Computed values

Q: What does HSE06 on r2SCAN geometries give for a Zn atom (bonded to 4 O; 3.50 Å from the defect) at an O vacancy holding one H (charge -1; as H on metal; the missing O was bonded to 1 In and 3 Zn; nearest metals Zn at 1.5 Å, Zn at 2.0 Å, Zn at 2.1 Å, In at 2.1 Å and In at 3.5 Å) in a-InZnO (In:Zn = 1:3) (remark: such values missed their lab check; a learned potential made the glass; it may ionize in a larger cell; metals trap two of the electrons, and in HSE06 such forms are almost never as stable as charge +1)?
A: The electric quadrupole interaction constant C_Q(⁶⁷Zn) is 28.0 MHz.

Task: estimate the r2SCAN+rVV10 result for free-standing monolayer h-BN with a four-atom hole (one N and its three neighbours) whose 6 rim atoms are O-substituted, plus one adsorbed Rh atom (adsorption minimum, periodically repeated 68-atom sheet).
Answer: HOMO energy relative to the vacuum level on the atom's side -3.89 eV and E_LUMO vs. vacuum level on the side with the atom -2.55 eV

Task: estimate the r2SCAN result for a Zn atom (bonded to 4 O; 3.38 Å from the defect) at an O vacancy holding one H (charge -1; as H on metal; the missing O was bonded to 1 In and 2 Ga; nearest metals Ga at 1.6 Å, In at 2.3 Å, Ga at 2.6 Å, Zn at 3.5 Å and Ga at 3.5 Å) in low-density a-InGaZnO₄ model with ρ = 5.53 g·cm⁻³ (remark: not checked against measurements; a learned potential made the glass; metals trap two of the electrons, and in HSE06 such forms are almost never as stable as charge +1; includes a lasting rearrangement of the glass; without the cell's charged background, about 0.2 eV higher per unit of positive charge; with the core hole its sign may differ).
Answer: initial-state ΔBE(Zn 1s) vs. the Zn mean in the defect-free film -0.24 eV and initial-state ΔBE(Zn 1s) vs. the same atom without the defect 0.03 eV

Task: estimate the scalar-relativistic MP2 result for the strontium–palladium neutral-atom pair in isolation (vs. Ecm, classical scattering on the repulsive part of V(r), lowest state found) (remark: not checked against measurements).
Answer: momentum transfer cross-section σmt at a collision energy of 100 eV 4.61 Å² and momentum transfer cross-section σmt at a collision energy of 300 eV 3.03 Å²

Q: What does r2SCAN give for lithium tantalate in #161 (LiNbO₃-type phase, uniaxially strained normal to (10-10), no Poisson relaxation)?
A: The σ_true (tension, ε = 9%) is 13.2 GPa, the σ_true (tension, ε = 9.4%) is 13.0 GPa, the σ_true (tension, ε = 9.8%) is 12.9 GPa, the σ_true (tension, ε = 10.5%) is 12.7 GPa and the σ_true (tension, ε = 12%) is 12.3 GPa.

Task: estimate the HSE06 result for a copper interstitial (Cuᵢ) in zinc-blende gallium phosphide in #216 (minimum-energy geometry along the jump path) (remark: not checked against measurements).
Answer: relaxation volume (charge state +1, electron reservoir at the VBM) 9.3 Å3 and defect relaxation volume in charge state +1 at EF = E_CBM 6.0 Å3

Q: What does ωB97M-V//PBE0-D3(BJ) give for the gas-phase reaction CuF → Cu + F?
A: The BDE at 298 K is 414.4 kJ mol⁻¹, the ΔrG (298 K, 1 bar) is 385 kJ mol⁻¹, the ΔrG (500 K, 1 bar) is 365 kJ mol⁻¹ and the ΔrG (700 K, 1 bar) is 344 kJ mol⁻¹.

Task: estimate the r2SCAN+rVV10 result for the band of the N-H stretch of weakly hydrogen-bonded NH bonded to two Si (one mode per cell) at the reacting site after the step N-H* + SiMe3(NMe2) → N-SiMe3* + HNMe2 on α-cristobalite SiO₂(101) surface with 4.9 NH₂/nm² (simulation cell of 1.6 nm²) (remark: one of several forms of this termination; the product may have lower forms).
Answer: average length of the stretching bonds 1.022 Å, bond-projected interatomic force constant in Cartesian coordinates 38.8 eV/Å² and H-bond length d(H···N) 2.42 Å

Q: What does rev-vdW-DF2//r2SCAN+rVV10 give for the reaction Zr(NMe2)4 → C8H23N4Zr* + H* (by C-H scission; Zr(NMe2)4 = tetrakis(dimethylamido)zirconium) at a full inhibitor layer of aniline (bound by aniline → C6H6N* + ½ H2; 2.0 per nm²), less one molecule per cell, on bare W(110) slab (supercell area of 1.48 nm²) (remark: not checked against measurements; from a constrained structure, not a true saddle)?
A: The saddle-point energy relative to the isolated reactants is -1.98 eV, the activation barrier relative to the adsorbed state is 0.23 eV and the ETS(inhibited) − ETS(uninhibited), each at its best site is 1.23 eV.

Q: What does r2SCAN+rVV10 give for Nd-doped orthorhombic Pbcn HfO₂ with 6.25% of cation sites doped and charge-compensating O vacancies on 1.56% of O sites (fully relaxed, single Hf₃₀Nd₂O₆₃ SQS)?
A: The volume per cation is 36.54 Å3.

Q: What does rev-vdW-DF2 give for an ordered monolayer of the thiol C2H6S (R-SH → RS* + ½ H2, R = ethyl) on uncoated TiN(100) substrate (3.2 × 10¹⁴ molecules/cm², 2 per cell) (remark: this kind of calculation missed its lab check; such changes were mostly too negative)?
A: The ΔWF upon coating is 0.75 eV.

Task: estimate the DD-PBE0 on r2SCAN+rVV10 geometries result for Sr₂TiO₄:La,Al (RP structure, 2 La_Sr and 2 Al_Ti per 4 f.u.) (lowest arrangement found, stress-free, space group Pmma) (remark: not checked against measurements).
Answer: theoretical band gap 5.20 eV

Task: estimate the ωB97M-V//ωB97X-D3(BJ) result for the gas-phase dissociation Si2Cl6⁺ → Si(SiCl3)Cl2 + Cl⁺ (remark: not checked against measurements).
Answer: energy of dissociation at 0 K 7.82 eV

Task: estimate the HSE06 result for a native phosphorus interstitial (Pᵢ) in zinc-blende indium phosphide in #216 (lowest formation energy configuration for each q).
Answer: defect relaxation volume for q = 0 23.1 Å3, minimum dE_f/dε over defect orientations for biaxial tensile strain in the (001) plane, charge state 0 -106 meV/%, maximum dE_f/dε over defect orientations for biaxial tensile strain in the (001) plane, charge state 0 -67 meV/%, strain sensitivity of the defect formation energy under [110] uniaxial tensile stress, signed minimum over orientations (q = 0) -81 meV/% and maximum ∂E_form/∂ε over orientations, uniaxial tension along [110] with lateral relaxation, charge state 0 4 meV/%

Q: What does PBEsol give for Mg on Ta's site next to a vacancy of Ta in Ta in Im-3m (in the lowest form on its migration path) (remark: a rival form or path lies close; this method missed its lab check)?
A: The relaxation volume is -6.1 Å3.

Q: What does B3LYP-D4/C-PCM give for the first transition state of the Si-N bond-breaking wet-etch reaction of Si(OH)₃-NHSiH₃ (SiN_x cluster model) with aqueous H₂F₃⁻ (3 further explicit waters, etchant at 1 mol/L, associative path; at this point: Si-F forms)?
A: The Si-N bond distance (bond to the leaving group) is 1.843 Å, the magnitude of the imaginary vibrational frequency is 107 cm-1, the incipient Si–F bond length is 2.508 Å and the angle of the bond being formed to the leaving-group bond is 174 degrees.